DFT results

[PBEsol on r2SCAN geometries] bare monoclinic HfO₂(1̄11) slab, recoil ejection of Hf from the surface, PKA: Hf, 6 Hf-O bonds to the surface, depth 0.91 Å below the highest atom, polar angle 50° from the outward normal, random unblocked azimuth, 1.31 nm² cell, 0 K (remark: not checked against measurements): unrelaxed binding energy of Hf (cost of removal as a neutral atom, all atoms fixed) = 24.70 eV
[ωB97M-V/SMD//B3LYP-D4] cleavage of the Si-Si linkage in the Si cluster model SiH₃-SiH₃ by aqueous F⁻, associative path, 1 extra explicit water, 1 M etchant (remark: this method missed its lab check; with so few waters the separated reactants lie too high, so the etchant seems too reactive): Gibbs energy change ΔG for forming the prereaction complex from the separated reactants at 25 °C = 20.8 kJ mol⁻¹, G_rel of the 1st intermediate (adduct, T = 25 °C, referenced to separated reactants) = 14.2 kJ mol⁻¹, Gibbs free energy change at 25 °C from the separated reactants to the second intermediate, with the bond broken and a new group bonded to the central atom = 37.8 kJ mol⁻¹, ΔG(INT3) vs. separated reactants (bond broken, new group on the center, 25 °C) = 35.7 kJ mol⁻¹, relative Gibbs energy of TS4 (hydrogen transfer, 25 °C, separated reactants taken as zero) = 40.5 kJ mol⁻¹, G(product complex) − G(separated reactants) at 25 °C = -72.2 kJ mol⁻¹
[RPBE//rev-vdW-DF2] reaction AlH3(N(CH3)3)* → AlH2(N(CH3)3)* + H* on Al-terminated Al3Ti(110) precovered with 7.1 CH3 per nm², in-plane cell area 1.4 nm² (remark: an adsorbed state may be short-lived; the layer has a lower arrangement that the search missed; the layer rearranges into a higher form than its reference, and a lower one may exist; the search may have missed a lower arrangement of the layer; the layer is metastable; the reactant is unbound in this method, so this means little): barrier height from the adsorbed reactant to the transition state = 0.29 eV
[RPBE on r2SCAN geometries] ZrC (space group Fm3̄m, no. 225), Nb_Zr, chemical potentials bounded by the elemental phases or spontaneous vacancy formation, competing compounds not considered (remark: not checked against measurements): solution energy of Nb under Zr-rich conditions, relative to bulk Nb = -0.54 eV, solution energy of Nb under C-rich conditions, relative to bulk Nb = -1.41 eV